{"compound": "Ba2PbTi3O9", "space_group": "P3m1", "method": "HSE06", "remark": "doubtful: it includes the strain energy of another functional's geometry", "energy of mixing from BaTiO3 and PbTiO3 in the R3m structure [meV/atom]": 4.836}